Computed values

V12Fe3Ni (Pmmm) by r2SCAN meta-GGA => average Bader volume of V 11.3 Å^3, average Bader volume of Fe 16.2 Å^3, average Bader volume of Ni 16.0 Å^3
CaAcAsH2 (Cmcm) by r2SCAN meta-GGA => ΔEf -1.10 eV atom⁻¹
Li3ReH8 (Cm) by r2SCAN meta-GGA => electron DOS mass mde 2.4 m0, 300 K effective density of conduction-band states NC 9.2e+19 per cm³, energy of the next conduction band above the lowest one 1.19 eV, effective mass (holes) 3.7 m0, valence-band density-of-states effective mass 5.0 m0, effective DOS Nv (T = 300 K) 2.8e+20 per cm³
ZnNiF4 (P-1) by r²SCAN+U => convex hull distance ΔE_hull 93 meV/atom, density 4.92 g/cc